| Compound | System | Theory | Remark | Result |
|---|---|---|---|---|
| gaseous CHCl2I | name: dichloroiodomethane | ωB97M-V//ωB97X-D3(BJ) | not checked against measurements | vertical electron affinity 0.10 eV; adiabatic electron affinity (the anion is in loosely held pieces) 1.53 eV |
| gaseous Co(allyl)(CO) | name: (allyl)(carbonyl)cobalt | CCSD(T)//ωB97X-D3(BJ) | not checked against measurements; spin-contaminated | vertical electron affinity 0.65 eV; adiabatic electron affinity 1.28 eV |
| gaseous FeO2 | name: iron dioxide | r²SCAN-D4//ωB97X-D3(BJ) | not checked against measurements; a ground state's spin is unsure | vertical electron affinity 2.21 eV; adiabatic electron affinity 2.14 eV; anion vertical detachment energy 2.95 eV |
| gaseous GeHI2 | name: diiodogermyl radical | CCSD(T)//ωB97X-D3(BJ) | not checked against measurements; probably a little low, as the bonds to iodine come out too short | vertical electron affinity 2.39 eV; anion vertical detachment energy 3.63 eV |
| gaseous SiFBrI2 | name: bromofluorodiiodosilane | ωB97M-V//ωB97X-D3(BJ) | not checked against measurements | vertical electron affinity 0.19 eV; adiabatic electron affinity 1.52 eV; anion vertical detachment energy 2.76 eV |
| gaseous Rh(CO)(NO) | name: carbonyl(nitrosyl)rhodium | B2GP-PLYP-D3(BJ)//ωB97X-D3(BJ) | not checked against measurements; spin-contaminated | vertical electron affinity 0.19 eV |
| gaseous TiF4(CO) | name: carbonyltetrafluorotitanium | ωB97M-V//ωB97X-D3(BJ) | not checked against measurements | vertical electron affinity 0.68 eV; adiabatic electron affinity 1.69 eV; anion vertical detachment energy 2.61 eV |
| gaseous SnMeI2 | name: diiodo(methyl)tin | r²SCAN-D4//ωB97X-D3(BJ) | not checked against measurements; probably a little low, as the bonds to iodine come out too short | vertical electron affinity 2.31 eV; anion vertical detachment energy 3.30 eV |
| gaseous TeI2 | name: tellurium diiodide | r²SCAN-D4//ωB97X-D3(BJ) | not checked against measurements; probably a little low, as the bonds to iodine come out too short | vertical electron affinity 1.41 eV; anion vertical detachment energy 3.16 eV |
| gaseous GeMeI3 | name: triiodo(methyl)germane | B2GP-PLYP-D3(BJ)//ωB97X-D3(BJ) | not checked against measurements; probably a little low, as the bonds to iodine come out too short | vertical electron affinity 0.83 eV; anion vertical detachment energy 2.66 eV |
| gaseous AlF2Cl | name: chlorodifluoroaluminium | PBE0-D3(BJ)//ωB97X-D3(BJ) | not checked against measurements | vertical electron affinity 0.27 eV; adiabatic electron affinity 1.21 eV; anion vertical detachment energy 2.44 eV |
| gaseous CuClBr | name: bromochlorocopper | r²SCAN-D4//ωB97X-D3(BJ) | not checked against measurements; the double hybrid and the other functionals disagree | vertical electron affinity 3.72 eV; adiabatic electron affinity 3.72 eV; anion vertical detachment energy 3.85 eV |
| gaseous Re(O)Me | name: methyloxorhenium | r²SCAN-D4//ωB97X-D3(BJ) | not checked against measurements | vertical electron affinity 1.09 eV |
| gaseous Si(SiH3)Cl | name: chloro(silyl)silicon | PBE0-D3(BJ)//ωB97X-D3(BJ) | not checked against measurements | vertical electron affinity 1.55 eV; adiabatic electron affinity 1.77 eV; anion vertical detachment energy 1.95 eV |
| gaseous RhO | name: rhodium monoxide | ωB97M-V//ωB97X-D3(BJ) | not checked against measurements; unsure, as CCSD(T) disagrees | vertical electron affinity 1.20 eV; anion vertical detachment energy 1.20 eV |
| gaseous VO2 | name: vanadium dioxide | ωB97M-V//ωB97X-D3(BJ) | not checked against measurements; not a one-electron transition, so may not be a spectrum's first strong band | vertical electron affinity 1.85 eV; anion vertical detachment energy 2.00 eV |